PBEsol on HSE06 geometries predicts that a complex of a Se substitutional and Ni in an interstitial position in Si (charge +1, spin 1/2, about Cs symmetry, nucleus: Si with 1 Ni at 2.31 Å, 3 Si at 2.34 to 2.36 Å and 1 Se at 2.68 Å, 4.21 Å from the atom with the most spin, mean of 2 alike) (remark: probably depends on the cell's size; the isotropic part lacks core polarization) has a ²⁹Si a_iso of -8.30 MHz and an axial component b of the ²⁹Si hyperfine tensor (A∥ = a + 2b) of -7.69 MHz.
DD-PBE0 on HSE06 geometries predicts that B on C's site next to B on C's site in 3C-SiC (F-43m) (3C polytype, charge -1, spin 1/2, about C2v symmetry, nucleus: Si with 3 C at 1.89 to 1.91 Å and 1 B at 1.96 Å, 1.96 Å from the atom with the most spin, mean of 2 alike) (remark: the isotropic part lacks core polarization) has a ²⁹Si a_iso of -55.9 MHz and an axial component b of the ²⁹Si hyperfine tensor (A∥ = a + 2b) of -11.8 MHz.
HSE06 gives a Hg dopant on a Si site in zinc-blende SiGe (F-43m) (an ordered alloy, charge -1, spin 1/2, about Cs symmetry, nucleus: Si with 4 Ge at 2.40 Å, 5.97 Å from the atom with the most spin, mean of 2 alike) (remark: sensitive to the k-mesh; the isotropic part lacks core polarization) a ²⁹Si a_iso of -8.35 MHz and an axial component b of the ²⁹Si hyperfine tensor (A∥ = a + 2b) of -2.15 MHz.
PBEsol on HSE06 geometries predicts that a complex of a C dopant on a N site and Si on the N site in β-Si3N4 (charge -1, spin 1/2, on the N site with 3 Si at a mean 1.73 Å and the N site with 3 Si at a mean 1.73 Å, about C1 symmetry, nucleus: Si with 4 N at 1.69 to 1.73 Å, 2.99 Å from the atom with the most spin) (remark: this charge is never the stable one; the isotropic part lacks core polarization) has a ²⁹Si a_iso of -57.6 MHz and an axial component b of the ²⁹Si hyperfine tensor (A∥ = a + 2b) of -1.88 MHz.
r²SCAN on HSE06 geometries gives a complex of a Ge dopant on a Si site and a Zr dopant on a Si site in alpha-quartz SiO2 (P3_221) (charge -1, spin 1/2, about C1 symmetry, nucleus: Si with 4 O at 1.59 to 1.64 Å, 3.08 Å from the atom with the most spin) (remark: a lower, rearranged state exists; the isotropic part lacks core polarization) a ²⁹Si a_iso of -19.7 MHz and an axial component b of the ²⁹Si hyperfine tensor (A∥ = a + 2b) of -2.30 MHz.